1. orthorhombic Au4 In1 Sn2 (Pbam, orthorhombic), Mg atom occupying an In lattice site (Mg_In), 1 in 4: r²SCAN+rVV10 substitution energy -0.30 eV
2. monoclinic As1 Ga7 P6 (Cm, monoclinic), Se atom occupying a P lattice site (Se_P) (site 1 of 6), 1 in 12: r²SCAN+D4 (remark: doubtful: it includes the strain energy of another functional's geometry) substitution energy 0.94 eV